Computed values

[DFT (r2SCAN)] CaAg2GaS4 (I-42m), on the lattice of SrAg2GaS4: mean distance to the nearest neighbour = 2.440 Å, mean distance from the Ca site to its 8 nearest neighbours = 3.143 Å
[DFT (r2SCAN)] monoclinic RbSnInBr4Cl2 (C2, monoclinic), -2.4% biaxial strain in the (001) plane, other dimensions held: mean distance to the nearest neighbour = 2.706 Å, shortest distance from Rb to its first shell of neighbours = 3.194 Å, longest distance from Rb to its first shell of neighbours = 3.412 Å
[DFT (r2SCAN)] In4AsPSb2 (Cm), +1.2% shear strain between [010] and [100]: mean distance to the nearest neighbour = 2.652 Å, shortest distance from P to its first shell of neighbours = 2.572 Å, longest distance from P to its first shell of neighbours = 2.628 Å
[r2SCAN+rVV10] orthorhombic CuZnSb (Cmcm, orthorhombic), on the lattice of CuZnBi: mean distance to the nearest neighbour = 2.604 Å, mean distance from the Sb site to its 6 nearest neighbours = 2.906 Å
[r2SCAN+D3(BJ)] 2H-WS2, +2.25% uniaxial strain along [11-20], other dimensions held: mean distance to the nearest neighbour = 2.403 Å, shortest distance from S to its first shell of neighbours = 2.403 Å, longest distance from S to its first shell of neighbours = 2.419 Å
[DFT (r2SCAN)] tetragonal Rb2ZrCl4Br2 (I4/mmm, tetragonal), on the lattice of Rb2TiCl4Br2: mean distance to the nearest neighbour = 2.754 Å, mean distance from the Zr site to its 6 nearest neighbours = 2.517 Å
[hybrid DFT (HSE06)] Sr2AgAuO4 (C2/m), +1% biaxial strain in the (100) plane, other dimensions held: mean distance to the nearest neighbour = 2.153 Å, shortest distance from Sr to its first shell of neighbours = 2.562 Å, longest distance from Sr to its first shell of neighbours = 2.621 Å
[DFT-PBEsol] rhombohedral AuMnS2 (R-3m, rhombohedral), on the lattice of AuCoS2: mean distance to the nearest neighbour = 2.237 Å, mean distance from the Mn site to its 6 nearest neighbours = 2.251 Å
[DFT (r2SCAN)] tetragonal Ag2CuIn (I4/mmm, tetragonal), on the lattice of Pd2CuIn: mean distance to the nearest neighbour = 2.737 Å, mean distance from the Ag site to its 12 nearest neighbours = 2.790 Å
[DFT (r2SCAN)] TiAl2Si (Cmcm), on the lattice of ZrAl2Si: mean distance to the nearest neighbour = 2.613 Å, mean distance from the Ti site to its 13 nearest neighbours = 2.987 Å
[DFT (r2SCAN)] orthorhombic TaMoAu2 (Pmmm, orthorhombic), on the lattice of TaMoIr2: mean distance to the nearest neighbour = 2.762 Å, mean distance from the Au site to its 12 nearest neighbours = 2.785 Å
[DFT (r2SCAN)] K2NaIrH6 (Fm-3m), +1.6% biaxial strain in the (110) plane, other dimensions held: mean distance to the nearest neighbour = 1.987 Å, shortest distance from Ir to its first shell of neighbours = 1.685 Å, longest distance from Ir to its first shell of neighbours = 1.686 Å